Simulation summary

When orthorhombic Pb₂ZrTiO₆ (No. 25) (starting from the Pm structure) is calculated with r²SCAN, the E − E(Pmm2) is 0.00 meV per atom.